Simulation summary

| Crystal | Space group | System | Functional | Remark | Formation energy [eV] |
|---|---|---|---|---|---|
| Ta₂NbC₃ | P3̄m1, no. 164 | neutral C vacancy (next to 6 Ta), 24-atom cell, from the pure elements | PBEsol | - | 0.72 |
| BiSb₃SeTe₅ | Cm, no. 8 | neutral Sb antisite on the Te site (site 2 of 5), 30-atom cell, from the pure elements | SevenNet-l3i5 (machine-learned potential) | doubtful: it includes the strain energy of another functional's geometry | 0.42 |
| rhombohedral AgBiSe2 | R-3m | neutral Ag-on-Bi antisite, 28-atom cell, from the pure elements | PBEsol | - | 1.18 |
| Co₃Au | Pm3̄m, no. 221 | neutral Au vacancy, 32-atom cell, Co-rich | PBEsol | - | 2.76 |
| Pd | Fm3̄m, no. 225 | neutral interstitial O, 27-atom cell, from the pure elements | LDA | - | 1.32 |
| CoNi₂S₄ | I4₁/amd, no. 141 | neutral Ni antisite on the Co site, 28-atom cell, from the pure elements | PBE | - | 0.06 |
| CrB | Cmcm | neutral H interstitial, 24-atom cell, Cr-rich | revTPSS | doubtful: it includes the strain energy of another functional's geometry | 1.23 |
| Ge₄SSeTe₂ | Pm, no. 6 | neutral interstitial Se, under -1.5% of biaxial strain in the (010) plane (on the ordered crystal's own axes), 32-atom cell, from the pure elements | vdW-DF-C09 | doubtful: it includes the strain energy of another functional's geometry | 1.73 |
| Pd₃Cu | I4/mmm, no. 139 | neutral Pd vacancy (site 1 of 2), 32-atom cell, Cu-rich | r2SCAN | doubtful: it includes the strain energy of another functional's geometry | 1.06 |
| WMoSe₄ | P6̄m2, no. 187 | neutral W antisite on the Se site (next to 3 Mo), 24-atom cell, from the pure elements | rVV10 | - | 5.60 |
| LiPt₃CdZn₃ | P4̄m2, no. 115 | neutral Zn vacancy (next to 4 Cd, 4 Pt and 4 Zn), 32-atom cell, from the pure elements | LDA | doubtful: it includes the strain energy of another functional's geometry | 0.86 |
| HfZrN | Pmn2₁, no. 31 | neutral Hf vacancy, 24-atom cell, from the pure elements | PBEsol | - | 4.15 |
| Ca₆N₂SbAs | Fm3̄m, no. 225 | neutral interstitial O, 30-atom cell, from the pure elements | PBE | - | -2.41 |
| Sn₂S₃Te | P3m1, no. 156 | neutral S vacancy (site 2 of 3), 24-atom cell, from the pure elements | PET-OMAD-S (machine-learned potential) | doubtful: it includes the strain energy of another functional's geometry | 1.13 |
| Zr₂S₂SeTe | P3m1, no. 156 | neutral S antisite on the Te site, 24-atom cell, from the pure elements | SevenNet-0 (machine-learned potential) | doubtful: it includes the strain energy of another functional's geometry | -0.87 |
| AsSbSTe₂ | - | neutral Sb antisite on the Te site (3-fold site) in a sheet, under +1.6% of biaxial strain in its plane, 35-atom cell, from the pure elements | LDA | - | 0.64 |